crystal & symmetry & functional & result \\
\hline
Ti3NiPd3 & C2/m & r2SCAN & formation energy per atom -0.47 eV atom⁻¹ \\
Sr2RuAuN & P4/mmm & r2SCAN & ħω_p (intraband, unscreened) 4.57 eV; minimum unscreened plasma energy over polarizations 2.44 eV; lowest volume plasmon energy E_p 2.77 eV; photon-energy span of the clear window above the plasmon 0.00 eV; Q_LSP (−ε′/ε″) at 633 nm 0.44; solar absorptance of an opaque sample 42 % \\
BaLa5Bi6 & C2/m & r²SCAN+rVV10 & number of electrons in occupied 5p states per Ba atom 6.0; Ba 5p-band center vs. E_F (occupied states) -12.88 eV; number of electrons in occupied 5d states per La atom 1.9; number of electrons in occupied 4f states per La atom 0.1; La 4f-band center vs. E_F (occupied states) -0.66 eV; number of electrons in occupied 6s states per Bi atom 1.7 \\
K2TeClF5 & P2_1/c & HSE06 & calculated smallest direct gap 6.08 eV; bandgap calculated with spin–orbit coupling (SOC) 5.93 eV; calculated smallest direct gap including spin–orbit coupling (SOC) 5.93 eV \\
La7Ir4Pd & Cm & r2SCAN & formation energy per atom -0.74 eV atom⁻¹ \\
AsSF & P2_1/m & r²SCAN+SOC & electronic band gap at the r2SCAN+SOC level 2.83 eV \\
MnAl2Cl8 & C2/c & r²SCAN+U+rVV10 & spacing between the uppermost valence band and the next one of like spin 0.03 eV \\
KCuThSe2S & Cmcm & r²SCAN+rVV10 & average K Bader charge 0.83 e; average Cu Bader charge 0.35 e; average Th Bader charge 2.24 e; average Se Bader charge -1.11 e; average S Bader charge -1.19 e \\
AsSeCl & P2_1/c & r²SCAN+rVV10 & energy spacing of the two uppermost valence bands 0.53 eV \\
Nb10Ge7 & P-31m & r2SCAN & formation energy per atom -0.52 eV atom⁻¹ \\
Ru2Pt & I4/mmm & r2SCAN & closest Ru–Ru contact distance 2.58 Å; closest Pt–Pt contact distance 2.70 Å \\
belloite (Cu(OH)Cl) & - & r²SCAN+U+rVV10 & site-averaged Cu spin moment (incl. induced contributions) 1 Bohr magnetons \\
ordered Cs0.5Na0.5AlBr4 & R-3 & r²SCAN+rVV10 & energy spacing of the two uppermost valence bands 0.00 eV \\
Ti2PdPt & Cmmm & r2SCAN & net magnetization 0.00 μB per atom \\
LaPdSb & P6_3/mmc & r²SCAN+rVV10 & number of electrons in occupied 5s states per Sb atom 1.5; Sb 5s-band center vs. E_F (occupied states) -9.99 eV; number of electrons in occupied 5p states per Sb atom 3.7; Sb 5p-band center vs. E_F (occupied states) -3.06 eV \\
Ag3Au12Sb & P4/mmm & r2SCAN & density of electronic states at ε_F 0.26 per eV per atom \\
YAu2Ga2 & P4/nmm & r2SCAN & ε′(633 nm) -6.3; imaginary part of the dielectric function at 633 nm 15 \\
Li2FeV(P2O7)2 & P1 & r²SCAN+U & atomic volume 11.8 A^3/atom \\
Ba5InSe6 & C2/m & r²SCAN+rVV10 & average Ba Bader charge 1.43 e; average In Bader charge 0.88 e; average Se Bader charge -1.34 e \\
rutile titanium(IV) oxide & P4_2/mnm & r2SCAN & mean Ti Bader volume 6.8 Å³; mean O Bader volume 12.2 Å³ \\
Sn3(P2O7)2 & P2_1/c & r2SCAN & conduction-band density-of-states effective mass 7.2 m_e; effective density of states in the conduction band at 300 K 4.8e+20 cm⁻³; CB1–CB2 separation 0.00 eV; effective mass (holes) 7.1 m_e; valence band DOS mass 7.7 m_e; valence band effective density of states N_v at 300 K 5.4e+20 cm⁻³ \\
Ba2In4GaSn3 & P-4m2 & r2SCAN & number of electrons in occupied 5p states per Sn atom 2.9; Sn 5p-band center vs. E_F (occupied states) -3.00 eV \\
HfTiInC & P-6m2 & r2SCAN & average Hf Bader charge 1.58 e; average Ti Bader charge 1.50 e; average In Bader charge -0.86 e; average C Bader charge -2.21 e \\
Ti8C3P2N3 & P-3m1 & r2SCAN & nearest-neighbour Ti–C distance 2.10 Å; nearest-neighbour Ti–N distance 2.12 Å; nearest-neighbour Ti–P distance 2.48 Å \\
Sr2Pd4AgIn3 & P-4m2 & r2SCAN & plasma frequency ω_p 4.76 eV; rms electron group velocity at E_F 6.55 ×10⁵ m/s; product of resistivity and mean free path 14.8 ×10⁻¹⁶ Ω m²; lowest Drude plasma frequency 3.75 eV; plasma frequency along the direction where it is highest 5.20 eV; electrical resistivity times electron mean free path (ρ·λ) for transport along the best axis 12.5 ×10⁻¹⁶ Ω m² \\
Zn(OTf)2 (ZnC2S2O6F6) & R-3 & r²SCAN+rVV10 & ∂E_g/∂p 80.5 meV/GPa; calculated slope of E_g versus the natural logarithm of volume -1.63 eV; calculated hydrostatic deformation potential of the lowest direct gap (dE/d ln V) -0.05 eV; bulk modulus 20.3 GPa \\
Ag7Zn2Ga3 & P2/m & r2SCAN & principal component of the electric field gradient at the zinc site -3.52 ×10²¹ V/m²; quadrupole asymmetry parameter for zinc 0.24; Zn quadrupolar coupling magnitude 10.4 MHz; highest pure quadrupole resonance frequency of zinc 3.08 MHz \\
Sc3ZrBi2 & P-4m2 & r2SCAN & density of states at the Fermi level with spin-orbit coupling 0.82 per eV per atom \\
Sr2ScCrO6 & C2/m & HSE06 & calculated smallest direct gap 1.61 eV \\
titanium monoantimonide (TiSb) & P2_13 & r2SCAN & ħω_p (intraband, unscreened) 3.42 eV; lowest volume plasmon energy E_p 17.65 eV; solar absorptance of an opaque sample 49 %; fraction of daylight transmitted by a 10-nm-thick film 27 %; mean ε2 over 800–2500 nm (interband only, no Drude term) 25 \\
IrPd2Pt9 & P4/mmm & r2SCAN & plasma frequency ω_p 5.79 eV; rms electron group velocity at E_F 3.35 ×10⁵ m/s; product of resistivity and mean free path 5.84 ×10⁻¹⁶ Ω m²; lowest Drude plasma frequency 5.34 eV; plasma frequency along the direction where it is highest 6.00 eV; electrical resistivity times electron mean free path (ρ·λ) for transport along the best axis 5.26 ×10⁻¹⁶ Ω m² \\
Ca2MgAu4Si3 & P-4m2 & r2SCAN & principal component of the electric field gradient at the calcium site 1.11 ×10²¹ V/m²; quadrupole asymmetry parameter for calcium 0.56; Ca quadrupolar coupling magnitude 1.10 MHz; highest pure quadrupole resonance frequency of calcium 0.228 MHz; principal component of the electric field gradient at the magnesium site 0.05 ×10²¹ V/m²; quadrupole asymmetry parameter for magnesium 0.00 \\